Simulation summary

Crystal; Space group; Case; Functional; Remark; Result
Ga5PBi3Sb; R3m; -; HSE; -; calculated bandgap energy 0.0 eV
LaYO2BrI; Imm2; -; DFT-LDA; doubtful; hole effective mass mh* harmonically averaged over directions 0.839 mₑ
InGa2Al2P5; Imm2; -; DFT-LDA; -; hole effective mass mh* harmonically averaged over directions 0.282 mₑ
ordered Sr2Zn0.5Cd0.5; Cmmm; -; PET-MAD-S 1.6 (machine-learned potential); -; Debye temperature (elastic) 176.5 K
ordered Zn0.75Cd0.25S0.25Se0.75; R3m; -; r²SCAN; -; "density 6.263 g/cm³; average nearest-neighbor distance 2.643 Å; unit cell dimension a 3.774 Å; c lattice constant 37.24 Å; ⟨dNN⟩ (Zn site, 6-fold coordination) 2.647 Å"
ordered Mg0.25Zn0.75Se0.75Te0.25; P3m1; +1% biaxial strain in the (11-20) plane; TASK; -; calculated bandgap energy 1.8 eV
MgZnCdO3; P1; -; MACE-MPA-0+D3(BJ) (machine-learned potential); -; formation energy -1.8 eV per atom
Hf2V2C3N; Pmmm; -; GGA-PBEsol; -; bulk modulus B0 268 GPa